Compound; Space group; Case; Theory; Mean ΔE for complete H2O loss [eV per molecule]; Total releasable H2O content by weight [%]
GeH6NiO6; P21; species: H2O; r2SCAN+U; 0.71; 23.2